First-principles data

zinc-blende InP (F-43m) (+0.8% uniaxial strain along [001]) was studied in DFT-PBEsol, where its lowest optical phonon at the zone centre (negative if imaginary) equals 294.9 cm⁻¹.

HgTe (P3$_{2}$21) (at 1 GPa) was studied in rev-vdW-DF2, where its lowest optical phonon at the zone centre (negative if imaginary) equals 24.56 cm⁻¹.

In experiments on unstrained SnO2 (P42/mnm), the refractive index is 2 (at 589 nm). In experiments on unstrained SnO2 (rutile, P42/mnm), the electronic permittivity is 3.92 (low temperature). Within DFT-r2SCAN, anatase-type SnO$_{2}$ (+1.2% biaxial strain in the (001) plane) is found to have a lowest optical phonon at the zone centre (negative if imaginary) of 150.6 cm⁻¹, a mean electronic relative permittivity of 3.809 and a long-wavelength refractive index (mean over directions) of 1.952.

YNi$_{2}$Ge$_{2}$ (I4/mmm) was studied in PET-OMat-S (machine-learned potential), where its lowest optical phonon at the zone centre (negative if imaginary) equals 76.78 cm⁻¹.